Simulation summary

the gas-phase reaction CoCp(CO)(NH3) → CoCp(NH3) + CO was studied in CCSD(T)//PBE0-D3(BJ) (remark: a ground state's spin is unsure; the program warned about an electronic state), where its reaction enthalpy for bond cleavage at 298 K equals 109.1 kJ mol⁻¹. Within CCSD(T)//PBE0-D3(BJ), the gas-phase reaction RhF3 → RhF2 + F (remark: not checked against measurements; the program warned about an electronic state) is found to have a reaction enthalpy for bond cleavage at 298 K of 238.8 kJ mol⁻¹.